Simulation summary

Mg2PtGa in Fm-3m, cubic by r2SCAN meta-GGA → integrated solar absorptance A_sol of an optically flat surface 17 %, localized surface plasmon resonance quality factor −ε1/ε2 at 800 nm 1.50, 800 nm reflectivity 86 %, T_vis (daylight, 10 nm thick film) 28 %, reflectivity difference ΔR between polarisations at λ = 800 nm 0 points
YRe2SiC in Cmcm, orthorhombic by r2SCAN meta-GGA → integrated solar absorptance A_sol of an optically flat surface 43 %, localized surface plasmon resonance quality factor −ε1/ε2 at 532 nm 0.20, 532 nm reflectivity 55 %, T_vis (daylight, 10 nm thick film) 24 %, reflectivity difference ΔR between polarisations at λ = 532 nm 11 points, ωp,mid/ωp,max (principal values) 0.57
LiAuAs in F-43m, cubic by r2SCAN meta-GGA → integrated solar absorptance A_sol of an optically flat surface 37 %, localized surface plasmon resonance quality factor −ε1/ε2 at 633 nm 1.47, 633 nm reflectivity 70 %, T_vis (daylight, 10 nm thick film) 65 %
SnSbTe in P3m1, trigonal by r2SCAN meta-GGA → integrated solar absorptance A_sol of an optically flat surface 15 %, localized surface plasmon resonance quality factor −ε1/ε2 at 300 nm 1.62, 300 nm reflectivity 68 %, T_vis (daylight, 10 nm thick film) 22 %, reflectivity difference ΔR between polarisations at λ = 300 nm 5 points